Computed values

Within G0W0 with spin-orbit coupling, Ba2 Lu1 Nb1 O6 (Fm-3m, #225) is found to have a calculated bandgap of 4.73 eV.
Co1 Fe2 (P-3m1, #164) was studied in r2SCAN, where its calculated bandgap equals 0.00 eV.
Within HSE06, Cu1 In11 O48 W12 (P1, #1) is found to have a calculated bandgap of 1.65 eV.
Cd4 O14 Sb1 Ta3 (R-3m, #166) was studied in HSE06, where its calculated bandgap equals 3.59 eV.
S4 Tl4 Zr1 (P-421c, #114) was studied in HSE06, where its calculated bandgap equals 2.39 eV.
Ba5 O9 Sn2 (I4/mmm, #139) was studied in HSE06, where its calculated bandgap equals 4.10 eV.
Within r2SCAN, Cd2 Cu1 Ga1 S4 (I-42m, #121) is found to have a calculated bandgap of 0.97 eV.
Ba11 Hf5 S23 (P-1, #2) was studied in HSE06, where its calculated bandgap equals 1.55 eV.